R-Nb₂O₅ (space group #12), +2% strain along the [010] axis, no transverse cell relaxation by GW (G0W0@r2SCAN) → computed band gap 3.7 eV [observed: unstrained Nb2O5 (phase not stated): band gap 3.48 eV]